Computed values

transition-state theory on rev-vdW-DF2//r²SCAN+rVV10 predicts that the reaction HfCl4 → HfCl3* + Cl* at a full inhibitor layer of 1-hexyne (bound by BuCCH → C6H9* + ½ H2; 6.3 per nm²) on clean ruthenium (0001) surface (1.57 nm² cell, gas at 10 Pa) (remark: not checked against measurements; from a constrained structure, not a true saddle; the inhibitors move aside, over an unknown barrier; with estimated vibrations) has an Arrhenius Ea of the reaction from the adsorbed state at 250 °C of 6.51 eV, a log k (base 10, k in s⁻¹) for the surface reaction from the adsorbed state at 250 °C of -50.8 and a log10 of the reactive uptake coefficient at 250 °C of -65.5.
r²SCAN predicts that wurtzite Al0.67Sc0.33N doped with 8.33% Ga on the cation sites ((0001) film at +1% biaxial strain, one quasi-random Al28Sc16Ga4N48 cell) (remark: the same calculation in r2SCAN+rVV10 missed its lab check) has a thickness-mode electromechanical coupling coefficient kt² of 23.9 %.
r²SCAN ΔSCF on r²SCAN+rVV10 geometries predicts that a surface O atom (bonded to H and Si, and to Al of the adsorbate; donating an H bond to O; 0.1 Å below the adsorbate-free surface's top heavy atom) beside intact adsorbed AlCl3 on hydroxylated α-cristobalite SiO2(101) (single silanols, 4.9 OH/nm²) (coverage 0.61 per nm²) (remark: its lab check passed, but had no case like this) has an O 1s BE (vs. E_vac of the adsorbate-free surface, one-point calibration to experiment) of 540.01 eV, an O 1s BE shift from the substrate signal of 2.04 eV, an initial-state O 1s chemical shift referenced to the substrate signal of 1.82 eV and a final-state (screening) contribution to the O 1s binding energy shift from the substrate line of 0.22 eV.
LAK on r²SCAN geometries predicts that an O atom (bonded to 1 In and 2 Ga; 2.95 Å from the defect) at an O vacancy (charge 0; the missing O was bonded to 1 In, 1 Ga and 1 Zn; nearest metals Ga at 1.6 Å, Zn at 1.8 Å, In at 2.0 Å, Zn at 3.4 Å and Ga at 3.5 Å) in amorphous oxide with a metal composition of In:Ga:Zn = 1:2:1 (remark: such values missed their lab check; a learned potential made the glass) has an electric quadrupole coupling constant C_Q of the O-17 nucleus of 4.69 MHz.
r²SCAN+rVV10 predicts that a parallel bilayer of PtS2 on HfS2 with its upper layer shifted 1/6 of the cell's long diagonal from AbC CaB stacking (sites lettered from the bottom, anions in capitals, strained to a common lattice, AbC AbC is at 1/3) (remark: not checked against measurements) has a relative energy with respect to AbC AbC stacking of 57.04 meV per unit cell, an interlayer separation measured between the facing planes of atoms of 3.364 Å and a ΔV (top vacuum − bottom vacuum) of 27.9 mV.
r²SCAN predicts that an O atom (bonded to 1 In, 1 Ga and 1 Zn; 3.12 Å from the defect) at interstitial H (charge -1; as a hydroxyl; nearest metals Zn at 2.4 Å, Zn at 2.5 Å, Ga at 2.5 Å, Ga at 2.5 Å and In at 2.8 Å) in a-InGaZnO4 (remark: such values missed their lab check; a learned potential made the glass; metals trap two of the electrons, and in HSE06 such forms are almost never as stable as charge +1) has an electric quadrupole coupling constant C_Q of the O-17 nucleus of 5.31 MHz and a quadrupolar asymmetry of 0.34.
r²SCAN+rVV10 predicts that the reaction Sn (second layer) + Si (top layer) → Sn (top layer) + Si (second layer) (direct exchange between the top two layers; the two bonded atoms swap places directly, with no adatom or vacancy to help) on clean Si(001)-2×1, strained by +3.0% in its plane (2.51 nm² cell) has a zero-point correction to the activation barrier of -0.03 eV and a ZPE contribution to the reaction energy ΔE of 0.00 eV.
PBE0-D3(BJ)/SMD//B3LYP-D4 predicts that HCl-induced splitting of Sc(OH)F(H2O)-OSc(OH)2(H2O) (Sc2O3 model cluster) at its Sc–O bond under aqueous conditions (3 further explicit waters, etchant at 1 mol/L, its parts already together, a path on which the metal first binds the new group) (remark: this method missed its lab check; the change with temperature is unreliable; the metal has fewer neighbors than in many solids, so may react far more easily than its film; the metal may hold too few waters; ωB97M-V's barriers on metals are below measured ones; forms with a further bridge, which can be much lower, were left out) has a per-bond log10 TST rate (rate in s⁻¹) for 1 M preassociated etchant at T = 80 °C of 5.3.
GGA-PBEsol predicts that the band of the bend of NH bonded to three Al (the higher in wavenumber of 2 such; one mode per cell) at the reacting site before the step N-H* + Hf(NEtMe)4 → N-Hf(NEtMe)3* + HNEtMe on AlN(10-10), with one NH2 on each top Al and one H on each top N (0.9 nm² cell) (remark: not checked against measurements; rough, from few k-points) has an absolute IR intensity A per cell (E ∥ surface, both directions summed) of 120 km/mol.
r²SCAN predicts that an unsupported 1.78-nm-thick nanosheet with (110) faces, made of molybdenum (Mo) (space group Im-3m) (8 atomic layers, with 7.1 F atoms/nm² adsorbed in an ordered layer on the top face, 300 K, current along [001]) (remark: not checked against measurements) has a ballistic conductance per unit width at E − EF = -0.2 eV of 23.7 G₀/nm, a ballistic conductance per unit width at E − EF = -0.1 eV of 24.2 G₀/nm, a ballistic conductance per unit width at E − EF = +0.1 eV of 23.2 G₀/nm and a ballistic conductance per unit width at E − EF = +0.2 eV of 24.0 G₀/nm.
r²SCAN+rVV10 gives the reaction O-H* + Hf(NMe2)4 → O-Hf(NMe2)3* + HNMe2 (first ligand exchange) on hydroxylated m-ZrO2(-111) with 4.5 bridging OH groups per nm² (1.33 nm² cell) (remark: this method missed its lab check on barriers) an activation energy with respect to the adsorbed reactant of 0.35 eV, an apparent barrier referenced to separated reactants of -2.64 eV, an Ea,rev (from adsorbed products) of 0.72 eV and an Ea,overall incl. desorption (largest energy increase from any state to a later one) of 0.61 eV.
HSE06-D3(BJ)//r²SCAN+rVV10 gives the reaction SiCl2(g) + H* → SiHCl2* (insertion in a surface bond) at a surface Si atom on H-covered Si(001)-2×1, strained by +3.0% in its plane (2.51 nm² cell) (remark: not checked against measurements) an activation energy with respect to the adsorbed reactant of 0.78 eV, an apparent barrier referenced to separated reactants of -0.20 eV, a reverse barrier height Eb,rev of 1.99 eV and an energetic span of the reaction path (largest rise from any state to a later one) of 0.78 eV.
r²SCAN predicts that Cl at the grain boundary of a Σ3 (112)[1-10] symmetric tilt bicrystal of fcc Ir (substituting for Ir, 1.38 solute atoms per nm²) has a nearest-neighbor Cl-Ir distance (shortest) of 2.32 Å, a Bader charge of the Cl solute of -0.31 e and a grain boundary expansion relative to the clean boundary, measured along the boundary normal of 0.03 Å.
PBEsol (partly with r²SCAN force constants) + T-matrix and Boltzmann transport predicts that oxygen at an interstitial site (O_i) in zinc-blende aluminum monophosphide (charge -2, no free-carrier scattering, 1e20 defects/cm³, 300 K, relaxation-time approximation) (remark: the same calculation in r2SCAN missed its lab check on dopants that give free carriers; the defect's scattering is probably a little low) has a frequency below which phonons carry 50% of the heat of 2.0 THz and a phonon mean free path ℓ at which the normalised accumulated κ is 50% of 380 nm.
ωB97X-D3(BJ) gives gaseous GaMeBr2⁻ (doublet, anion of: dibromo(methyl)gallium) a zero-point vibrational energy of 1.005 eV, a lowest normal-mode frequency (harmonic) of 72 1/cm and a highest harmonic frequency of 3138 1/cm.
RPBE on r²SCAN geometries predicts that a chromium atom occupying a scandium lattice site (Cr_Sc) in scandium trialuminide (Al3Sc) (space group Pm-3m) (rich limits set by the pure elements or spontaneous vacancies, ignoring other compounds) (remark: not checked against measurements) has a Cr impurity formation energy in the Al-rich limit, referenced to bulk Cr of 0.19 eV and a Cr impurity formation energy in the Sc-rich limit, referenced to bulk Cr of 1.94 eV.